First-principles data

r2SCAN+SOC predicts that Mg2Hf2Ti(110) surface [I4/mmm] (8.5 Å slab) (remark: doubtful: it includes the strain energy of another functional's geometry) has a surface formation energy of 1.55 J m-2. DFT (PBEsol) gives the (101) surface of Ca5Au4Ge [P4/mmm] (10.4 Å film) a surface formation energy of 0.99 J m-2. HSEsol predicts that Sc4RhGa3(110) surface [P4/mmm] (4.7 Å slab) (remark: doubtful: it includes the strain energy of another functional's geometry) has a surface formation energy of 1.49 J m-2. DFT (PBEsol) gives Au2Ag3Zn6(100) surface [C2/m] (18.7 Å slab) a surface formation energy of 0.85 J m-2. DFT (r2SCAN) gives LuH2O2Cl(010) surface [P21/m] (3.5 Å slab) a surface formation energy of 0.38 J m-2. DFT (PBEsol) predicts that K2NaBi(10-10) surface [P63/mmc] (14.8 Å slab) has a surface formation energy of 0.48 J m-2. DFT (r2SCAN) predicts that TiRu6Si5(010) surface [Cmmm] (18.7 Å slab) has a surface formation energy of 1.63 J m-2. DFT (PBEsol) gives U2Fe2Sn(100) surface [P4/mbm] (7.2 Å slab) a surface formation energy of 1.79 J m-2. DFT (r2SCAN) gives Rh3Pd(100) surface [I4/mmm] (7.6 Å slab) a surface formation energy of 2.36 J m-2. EAM (force field) gives AuCu(110) surface [Pm-3m] (4.3 Å slab) a surface formation energy of 1.35 J m-2. optB88-vdW gives BaPb3(0001) surface [R-3m] (14.2 Å slab) (remark: doubtful: it includes the strain energy of another functional's geometry) a surface formation energy of 0.47 J m-2. MACE-MPA-0 (machine-learned potential) gives Zn2In2O5(11-20) surface [R3m] (6.9 Å slab) a surface formation energy of 0.82 J m-2.